{"compound": "Zr6Rh7Ga16", "space_group": "Fm-3m", "method": "DFT (r2SCAN)", "density [g/cm³]": 8.50}
{"compound": "YSn3", "space_group": "Amm2", "method": "DFT (r2SCAN)", "density [g/cm³]": 6.84}
{"compound": "Cr2VTe6", "space_group": "C2/m", "method": "r2SCAN+rVV10", "density [g/cm³]": 6.53}
{"compound": "Ba2US6", "space_group": "P42/nmc", "method": "r2SCAN+rVV10", "remark": "elastically unstable", "density [g/cm³]": 5.02}
{"compound": "SrCaMnTe3", "space_group": "Cmcm", "method": "r2SCAN+rVV10", "remark": "elastically unstable", "density [g/cm³]": 4.92}
{"compound": "Rh2HfIn", "space_group": "Fm-3m", "method": "DFT (r2SCAN)", "density [g/cm³]": 12.4}
{"compound": "C6H8CaO7", "space_group": "C2/m", "method": "r2SCAN+rVV10", "remark": "elastically unstable", "density [g/cm³]": 1.85}
{"compound": "Lu(SeO3)F", "space_group": "P21/m", "method": "DFT (r2SCAN)", "remark": "elastically unstable", "density [g/cm³]": 5.56}